DFT results

[PBEsol ΔSCF on r2SCAN+rVV10 geometries] a-HfO2 (6.7 OH/nm²), O atom (bonded to C, and to Hf of the surface; accepting an H bond from O) of intact adsorbed HCHO, θ = 0.84 nm⁻² (remark: its lab check passed, but had no case like this; one small patch, and a learned potential made the glass; at best metastable, as a reacted form is lower; a bond of the surface opens): O 1s BE (vs. E_vac of the adsorbate-free surface, one-point calibration to experiment) = 536.17 eV, binding energy offset of the oxygen 1s photoemission peak from the substrate's own peak = 1.66 eV
[HSE06 ΔSCF on r2SCAN+rVV10 geometries] bare monoclinic ZrO2(-111), surface O atom (bonded to 3 Zr, and to O of the adsorbate; 0.6 Å below the adsorbate-free surface's top heavy atom) beside adsorbed atomic O, coverage 0.75 per nm² (remark: its lab check passed, but had no case like this; less sure, as electrons probably drifted into a level that the hole pulls down): O 1s BE (vs. E_vac of the adsorbate-free surface, one-point calibration to experiment) = 537.67 eV, binding energy offset of the oxygen 1s photoemission peak from the substrate's own peak = 2.50 eV
[r2SCAN ΔSCF on r2SCAN+rVV10 geometries] hydroxylated anatase TiO2(001), with 4.7 terminal OH per nm², O atom (bonded to C, and to Ti of the surface) of intact adsorbed butanal, coverage 0.78 per nm² (remark: the real surface's full reconstruction is left out; at best metastable, as a reacted form is lower; a bond of the surface opens): O 1s BE (vs. E_vac of the adsorbate-free surface, one-point calibration to experiment) = 536.98 eV, binding energy offset of the oxygen 1s photoemission peak from the substrate's own peak = 1.33 eV, ΔBE_initial(O 1s) vs. substrate peak = 0.35 eV, screening component of the substrate-referenced oxygen 1s binding-energy shift = 0.98 eV
[PBEsol ΔSCF on r2SCAN+rVV10 geometries] bare alpha-Al2O3 (0001), surface O atom (bonded to W of the adsorbate; 4.6 Å above the adsorbate-free surface's top heavy atom) beside reacted WCl6 (split into Cl5OW (with O from the slab, on Al) and Cl (on Al)), θ = 0.73 nm⁻² (remark: its lab check passed, but had no case like this; other products may be lower; less sure, as electrons probably drifted into a level that the hole pulls down): O 1s BE (vs. E_vac of the adsorbate-free surface, one-point calibration to experiment) = 537.03 eV, binding energy offset of the oxygen 1s photoemission peak from the substrate's own peak = 1.56 eV
[PBEsol ΔSCF on r2SCAN+rVV10 geometries] α-cristobalite SiO2(101) surface with 4.9 single silanol groups per nm², O atom (in C4H10InO3; bonded to O and In; accepting an H bond from O) of the adsorbed product of the step O-InEt2* + O3 → O-InEt(OOOEt)* (earlier: InEt3 binds at O-H and loses Et as C2H6), θ = 0.61 nm⁻² (remark: its lab check passed, but had no case like this; the product may have lower forms): O 1s BE (vs. E_vac of the adsorbate-free surface, one-point calibration to experiment) = 537.83 eV, binding energy offset of the oxygen 1s photoemission peak from the substrate's own peak = -0.11 eV
[HSE06 ΔSCF on r2SCAN+rVV10 geometries] bare hexagonal La2O3(0001), surface O atom (bonded to 4 La; 0.8 Å below the adsorbate-free surface's top heavy atom) beside reacted XeF2 (split into Xe (on La) and 2 × F (on La)), coverage 0.83 per nm² (remark: its lab check passed, but had no case like this; other products may be lower; a little less sure, as it converged slowly): O 1s BE (vs. E_vac of the adsorbate-free surface, one-point calibration to experiment) = 533.27 eV